DFT results

Within r²SCAN+U, CaNi3(P2O7)2 (P21/c) is found to have a net moment of 0.00 μB per atom.
Within r²SCAN+U, triclinic Sr$_5$Ti$_5$O$_{13}$ (P-1, No. 2) is found to have a net moment of 0.00 μB per atom.
Within r²SCAN+U, CaNiPt3O8 (R-3m) is found to have a net moment of 0.00 μB per atom.
Within r²SCAN+rVV10, tetragonal BaMnSbF (P4/nmm, No. 129) is found to have a net moment of 0.00 μB per atom.